Task: estimate the LDA result for the (0 1 0) surface of orthorhombic Cl3 Li2 Tl1 in Immm, No. 71 (7.7 Å thick).
Answer: ionization energy 6.51 eV

Task: estimate the HSE06 result for Sb substituting for Si (Sb_Si) in wurtzite-stannite MgCu2SiSe4 (1 out of 4).
Answer: calculated maximum gap around the Fermi energy 0.833 eV, calculated energy gap between occupied and unoccupied states 0.477 eV, net μ_spin per cell 1 μ_B and maximum local spin moment 0.140 μ_B

Q: What does r2SCAN give for a neutral Mg vacancy (V_Mg) in hexagonal Cl3 Mg1 Rb1 in P6_3/mmc, No. 194 (40-atom simulation cell, with respect to the elemental phases)?
A: The E_form is 8.32 eV.

Task: estimate the PBEsol result for Nb substituting for Ca (Nb_Ca) in cubic antiperovskite Ca3GeO in Pm-3m, No. 221 (1 out of 21).
Answer: net μ_spin per cell 3.005 μ_B and maximum local spin moment 1.405 μ_B

Task: estimate the MACE-MPA-0 (machine-learned potential) result for a neutral Zr vacancy in ScZr2InN in P4/mmm (30-atom cell, from the pure elements).
Answer: E_form 2.28 eV

Q: What does evGW0@r2SCAN give for orthorhombic Mo2 S1 Te3 in Pmn2_1, No. 31?
A: The calculated smallest valence-to-conduction band gap at the same k-point is 1.228 eV.

Q: What does WC give for a neutral N vacancy (V_N) (site 4 of 6) in monoclinic As1 Ga4 N3 in Pm, No. 6 (supercell size: 32 atoms)?
A: The mean density of states in a window of roughly ±0.4 eV centred on EF is 0.116 states/eV per atom.

Q: What does PBEsol give for trigonal Ir1 Ni2 Sb6 in P-31m, No. 162?
A: The average volume per atom is 21.2 Å³/atom.

Q: What does MACE-MPA-0 (machine-learned potential) give for neutral interstitial S (S_i) in monoclinic S7 Y5 in C2/m, No. 12 (36-atom supercell, S-rich conditions)?
A: The E_form is -0.25 eV.

Task: estimate the HSE06 result for a neutral Pt vacancy (V_Pt) (site 2 of 4) in monoclinic Pt4 S2 Se3 Te3 in Pm, No. 6 (supercell size: 24 atoms).
Answer: mean density of states in a window of roughly ±0.4 eV centred on EF 0.229 states/eV per atom

Task: estimate the r2SCAN+D3(BJ) result for Zn substituting for Ga (site 1 of 3) in InGa5P4As2 in C222 (1 in 10).
Answer: energy of substitution 0.90 eV

Q: What does PBEsol give for Hf6Ni2CO in C2/m?
A: The average volume per atom is 15.4 Å³/atom.